Simulation summary

Compound & System & Method & Remark & Result \\
\hline
bare ruthenium(0001) & reaction TiBr4 → TiBr4* (between the inhibitors) at a full inhibitor layer of (dimethylamino)trimethylsilane (bound by SiMe3(NMe2) → SiC5H14N* + ½ H2; 1.9 per nm²), A = 1.57 nm² per cell & optB88-vdW//r²SCAN+rVV10 & not checked against measurements; other bonds change too; the inhibitors move aside, over an unknown barrier & reaction energy with the products still adsorbed, referenced to the separated reactants -2.26 eV \\
amorphous HfO2 with 6.7 F per nm² & reaction HfCp(NMe2)3 → Hf(C5H5)(NMe2)2* + NMe2* (HfCp(NMe2)3 = (cyclopentadienyl)tris(dimethylamido)hafnium), 1.19 nm² cell & ωB97M-V//r²SCAN+rVV10 & not checked against measurements; one patch of a glass that a learned potential made; the slab has a lower form & ΔE, separated reactants → adsorbed products, annealed surface -2.62 eV \\
bare copper(111) & reaction Ru(EtCp)(dmpd) → C14H19Ru* + H* (by C-H scission; Ru(EtCp)(dmpd) = (2,4-dimethylpentadienyl)(ethylcyclopentadienyl)ruthenium) at a full inhibitor layer of 3-hexyne (bound by hexyne → C6H9* + ½ H2; 2.7 per nm²), less one molecule per cell,, A = 1.48 nm² per cell & r²SCAN+rVV10 & not checked against measurements; the inhibitors move aside, over an unknown barrier & reaction energy with the products still adsorbed, referenced to the separated reactants -0.17 eV \\
amorphous SiO2 film surface with an areal OH density of 4.1/nm² & reaction C6H15Si* + H2O → C6H16OSi + H* at a full inhibitor layer of butyl(dimethylamino)dimethylsilane (bound by SiMe2(nBu)(NMe2) + H* → SiC6H15* + C2H7N; 2.1 per nm²), A = 1.45 nm² per cell & optB88-vdW//r²SCAN+rVV10 & r2SCAN+rVV10 missed its lab check on layers' densities and losses; one patch of a glass that a learned potential made; the slab has a lower form & reaction energy with the products still adsorbed, referenced to the separated reactants -0.25 eV; reaction energy to the fully separated products, referenced to the separated reactants 1.13 eV; desorption energy E_des of the gas-phase product 1.38 eV \\